DFT results

Crystal  System  Method  Remark  Solution energy (from the free gas, negative if bound) [eV]
densified amorphous SiO2  one NO molecule, at one cell's lowest site, centred 2.96 Å from the nearest atom of the undisturbed glass, closest contact N to O 2.88 Å  rev-vdW-DF2 on r2SCAN+rVV10 geometries  not checked against measurements; the glass is a bond-switching model; the search can miss sites where the gas takes an electron or reacts  -0.28